1. gas-phase dissociation GeCl3(NHtBu) → GeCl2(NHtBu) + Cl: ωB97M-V//ωB97X-D3(BJ) (remark: not checked against measurements) BDE(0 K) 3.86 eV
2. corundum (Al2O3), manganese substituting for aluminum (Mn_Al), global-minimum configuration found for each charge state: HSE06 (remark: the supercell may bias an open shell's anisotropy; not checked against measurements) ΔE^f (q = -1, E_F = E_v, hydrostatic, ΔV/V_0 = -1.5%) 199 meV, ΔE^f (q = -1, E_F = E_v, hydrostatic, ΔV/V_0 = +1.5%) -196 meV, ΔE_form (-2% biaxial strain, (001) plane, q = -1, E_F at VBM) 414 meV, ΔE_form (+2% biaxial strain, (001) plane, q = -1, E_F at VBM) -627 meV, E_form(ε = -1%) − E_form(ε = 0), uniaxial σ ∥ [100], q = -1, E_F = E_V, lowest-energy orientation 70 meV, E_form(ε = +1%) − E_form(ε = 0), uniaxial σ ∥ [100], q = -1, E_F = E_V, lowest-energy orientation -113 meV
3. low quartz (SiO2), hydrogen–vacancy complex (H_i–V_Si), charge 0, spin 1/2, about C1 symmetry, nucleus: O with 2 Si at 1.69 to 1.70 Å, part of the defect, 2.9 Å from the atom with the most spin: HSE06 ¹⁷O A_iso 0.64 MHz, oxygen-17 anisotropic hyperfine constant b, defined by A∥ = a + 2b -0.34 MHz, quadrupolar coupling constant χ of oxygen-17 -7.84 MHz, asymmetry parameter η 0.13, Voronoi spin population of the atom 0.000 electrons
4. gas-phase reaction [Al(vinyl)3]2 → 2 Al(vinyl)3: a collision-limit estimate on CCSD(T)//PBE0-D3(BJ) (remark: not checked against measurements) maximum possible log10 k∞ at 200 °C, k∞ in s⁻¹ 7.8, maximum possible log10 k∞ at 300 °C, k∞ in s⁻¹ 9.6, maximum possible log10 k∞ at 400 °C, k∞ in s⁻¹ 10.9